First-principles data

| Compound | Case | Method | Result |
|---|---|---|---|
| clean GaN(10-10) | reaction NH3(g) → NH2* + H* (dissociative adsorption; NH2 goes to the Ga atom and H to the N atom) at two top atoms that face each other across a trough (bare Ga and bare N), 1.32 nm² cell | r2SCAN+rVV10 | length of the new N-Ga bond in the product 1.90 Å; length of the new H-N bond in the product 1.04 Å |
| bare GaP(110) | reaction NH3(g) → NH2* + H* (dissociative adsorption; NH2 goes to the Ga atom and H to the P atom) at two bonded surface atoms (bare Ga and bare P), 1.25 nm² cell | r2SCAN+rVV10 | length of the new N-Ga bond in the product 1.86 Å; length of the new H-P bond in the product 1.42 Å |